[r2SCAN+rVV10] Ta2BCl2 (P-3m1): plasma frequency anisotropy (ωp,max − ωp,min) = 4.71 eV